Simulation summary

Q: What does r2SCAN give for a Ge dangling bond (backed by two Ge and one O) with added SH near the interface of Al2O3 on Ge(001) (0.8 Å into the Ge from interface 1, the upper (001) face of Ge against Al2O3) (remark: one site in one model; this method missed its lab check)?
A: The S–H bond length in charge state 0 is 1.349 Å, the ν̃_harm(S-H), charge state 0 is 2612 1/cm, the anharmonic S-H stretch LVM frequency, charge state 0 is 2503 1/cm, the harmonic S–D stretching frequency, charge state 0 is 1875 1/cm and the anharmonic S-D stretching frequency, charge state 0 is 1819 1/cm.

Task: estimate the r2SCAN result for a SH-treated Si dangling bond (N3 back-bonded) near the Si₃N₄/GaN interface on the polar faces (depth 5.1 Å in a-Si₃N₄ from interface 2 with the N face (0001̄) of GaN) (remark: one site in one model; this method missed its lab check).
Answer: S–H bond length in charge state 0 1.349 Å, ν̃_harm(S-H), charge state 0 2533 1/cm, anharmonic S-H stretch LVM frequency, charge state 0 2384 1/cm, harmonic S–D stretching frequency, charge state 0 1819 1/cm and anharmonic S-D stretching frequency, charge state 0 1742 1/cm